{"compound": "L21 InAu2Th", "system": "(100) slab, terminated by 2 Au, with ThIn beneath", "method": "DFT (r2SCAN)", "work function [eV]": 4.46}
{"compound": "half-Heusler PtMgSb", "space_group": "F-43m, #216", "system": "(111) slab, Sb-terminated, with Pt beneath", "method": "DFT (r2SCAN)", "work function [eV]": 4.74}